With r²SCAN, we obtain for the (100) surface of Ni6PdSi (space group P4/mmm) a surface energy γ of 2.2 J/m^2. With r²SCAN, we obtain for the (10-10) facet of WO3 (space group P63, #173) a surface energy γ of 0.6 J/m^2. With r2SCAN+rVV10, we obtain for the (110) facet of cubic AlSb a surface energy γ of 0.8 J/m^2. Calculations on the (21-30) facet of ZnPtCs2 (space group P-3m1, #164) with r2SCAN+rVV10 (remark: perhaps lowered by a distortion) yield a surface energy γ of 0.3 J/m^2.